Calculated properties

crystal & space group & system & functional & remark & result & measured \\
\hline
ScNi2P2 & No. 139 & (100) surface plane, 7.4 Å thick & PBEsol & - & surface energy 1.8 J/m² & - \\
InBi (indium bismuthide) & No. 129 & (100) surface plane, 9.8 Å thick & LDA & doubtful & density of states within about 0.2 eV of the Fermi level 0.399 states/eV per atom & - \\
half-Heusler TiNiGe & F-43m & - & r²SCAN & - & shear modulus (Hill average) 94.13 GPa; Young's modulus (Hill average) 236.0 GPa; elastic constant C11 268.2 GPa; elastic constant C12 105.6 GPa; elastic constant C44 103.8 GPa; Poisson's ratio (Hill average) 0.254 & - \\
SrCaO4 & No. 12 & (010) surface plane, 9.5 Å thick & HISS & doubtful: it includes the strain energy of another functional's geometry & surface energy 0.7 J/m² & - \\
Y2Ni2Te & P-6m2 & (11-20) surface, 8.0 Å film & PBEsol & - & surface energy 1.2 J/m² & - \\
Y2Se3 (yttrium sesquiselenide) & No. 167 & (10-11) surface plane, 8.8 Å thick & r²SCAN & - & ionization potential 6.7 eV & - \\
TiMn2S6 & No. 12 & - & rVV10 & - & energy of formation -0.9 eV per atom & - \\
tavorite-type LiFeSO4F & - & point defect V_Li (q = 0), 32-atom cell, μi = μi(pure element) & r2SCAN+rVV10 & doubtful: it includes the strain energy of another functional's geometry & defect formation energy 2.8 eV & - \\
Zr3S3Se2Te & No. 156 & point defect P_Se (site 2 of 2), 12.5% P substitution & r2SCAN+D3(BJ) & - & lattice constant a 3.742 Å; lattice constant c 18.42 Å; mean distance from the doped site to its 3 nearest neighbours 2.513 Å; change in volume per atom -0.390 % & - \\
ilmenite-type zinc metastannate & - & point defect Y_Sn, site fraction 1/8 & DD-r2SCANH & - & calculated gap between filled and empty levels 0.000 eV; net spin moment of the cell 1 μB; largest spin moment on one atom 0.147 μB & - \\
Mg8Bi & No. 139 & - & r²SCAN & - & lattice constant a 9.756 Å; lattice constant c 4.429 Å; density 3.178 g/cm³; mean distance to the nearest neighbour 3.145 Å; shortest distance between two atoms 3.114 Å & - \\
Sr2In3Bi2 & No. 12 & - & PBEsol & - & volume 31 Å³ per atom & - \\
Ag2RhCl6 & R-3 & neutral Rh vacancy, 36-atom cell & r2SCAN+D3(BJ) & - & density of states within about 0.4 eV of the Fermi level 0.637 states/eV per atom & - \\
Cu2CdSiS4 & No. 31 & point defect Rh_Cd, site fraction 1/4 & r²SCAN & - & lattice constant a 7.668 Å; lattice constant b 6.329 Å; lattice constant c 6.182 Å; mean distance from the doped site to its 4 nearest neighbours 2.377 Å; change in volume per atom -1.886 % & - \\
FeCoSi & Pnma & Ge substituting for Si, 1 in 8 & PBEsol & - & density of states within about 0.4 eV of the Fermi level 1.095 states/eV per atom; spin polarisation near the Fermi level -31.35 %; net spin moment of the cell 15.65 μB; largest spin moment on one atom 1.919 μB & - \\
Sr2SbBr & No. 141 & (101) surface plane, 17.5 Å thick & PBEsol & - & electron affinity 1.9 eV & - \\
CsLaTe2 & R-3m & neutral Te vacancy, 28-atom cell & M06-SX & doubtful: a hybrid seldom loses a moment, so this one has probably kept a false state from its start & calculated widest gap near the Fermi level 2.445 eV; net spin moment of the cell 0.000 μB; largest spin moment on one atom 0.001 μB & - \\
La6As2SbBi2P & No. 12 & - & MACE-MPA-0 (machine-learned potential) & - & bulk modulus 53 GPa & - \\
Zr2HfSiO8 & No. 82 & - & PBEsol & - & volume 11 Å³ per atom & - \\
Mo5WFe2S8 & No. 1 & - & PBEsol & - & density of states within about 0.4 eV of the Fermi level 0.491 states/eV per atom; spin polarisation near the Fermi level -19.49 %; largest spin moment on one atom 2.832 μB; energy of mixing from Mo3FeS4 and W3FeS4 in the P-1 structure -2.883 meV/atom & - \\
La2PdN2 & No. 139 & - & r²SCAN & - & shear modulus (Hill average) 53.48 GPa; Young's modulus (Hill average) 139.1 GPa; Poisson's ratio (Hill average) 0.301; longitudinal speed of sound in a polycrystal 4.948 km/s; transverse speed of sound in a polycrystal 2.642 km/s; elastic Debye temperature 336.1 K & - \\
UAl3 (uranium trialuminide) & No. 221 & point defect Sn_Al, site fraction 1/24 & r²SCAN & not the ground state; doubtful: it includes the strain energy of another functional's geometry & substitution energy -0.1 eV & - \\
HBiSe2O6 & No. 36 & sheet, 3L & HSE12 & doubtful & electron affinity 2.3 eV & - \\
MgZnO2 & No. 10 & point defect N_O (next to 4 Mg and 2 Zn), site fraction 1/16 & r2SCAN+D3(BJ) & - & substitution energy 5.5 eV & - \\
Sr2CuP2O8 & No. 12 & - & PBEsol+U & not the ground state & largest spin moment on one atom 0.692 μB & - \\
Y3Ni8Ga & Cm & neutral Y vacancy (next to 3 Ga, 12 Ni and 1 Y), 36-atom cell, from the pure elements & HSE06 & doubtful: it includes the strain energy of another functional's geometry & defect formation energy 1.5 eV & - \\
Hf2TiRu2NiGa2Al & No. 6 & - & r²SCAN & - & energy of formation -0.7 eV per atom & - \\
Mg5LaAg4 & No. 123 & (101) surface plane, 9.7 Å thick & PBEsol & - & work function 3.7 eV & - \\
Sr2Zn2BiAsF2 & No. 74 & - & r²SCAN & - & hole mass (harmonic mean over directions) 0.312 m_e & - \\
rutile-type zirconium oxide & - & point defect F_O, 12.5% F substitution & HSE06 & - & calculated widest gap near the Fermi level 3.874 eV; calculated gap between filled and empty levels 0.794 eV; net spin moment of the cell 1 μB; largest spin moment on one atom 0.360 μB & undoped ZrO2 (phase not stated): band gap = 5.8 eV \\
Li2CdSiTe4 & I-42m & - & r²SCAN & doubtful & mean electron mass 0.26 electron masses & - \\
Ga2BiSbO8 & No. 65 & point defect V_Bi (q = 0), 48 atoms/cell & r²SCAN & - & net spin moment of the cell 5 μB; largest spin moment on one atom 0.834 μB & - \\